A silicon substitutional on gallium complexed with zinc on the gallium site in ZnGaInO$_4$ (No. 10) (Ga and Zn ordered in rows, charge 0, C1 symmetry, local vibrational mode: the 2nd highest of 4) was studied in HSE06 at r2SCAN's lattice (remark: its lab check passed, but had no case like this), where its harmonic wavenumber equals 872 cm-1.
Within r2SCAN+rVV10, the band of the umbrella of CH3 bonded to C (one mode per cell) at the reacting site after the step O-H* + Si(nPr)(OMe)3 → O-Si(nPr)(OMe)2* + MeOH on α-cristobalite SiO2(101) with 4.9 single silanols per nm² (1.6 nm² cell) (remark: not checked against measurements; the product may have lower forms) is found to have an infrared intensity (per cell, field normal to the surface) of 0.9 km/mol.